regular network In-O bond near the interface of a-InGaZnO4 with an a-Al2O3 overlayer (2.0 Å into the amorphous InGaZnO4 from interface 1, total charge 0, reaction: In-O + NH3 → In-NH2 + H-O) was studied in HSE06 (remark: one path at one site in one model; the bonds that change differ from those named; an end point may not be fully relaxed; the path dips below its end; not checked against measurements), where its EFS − E(site⁰) − E(NH3, gas) equals 0.69 eV.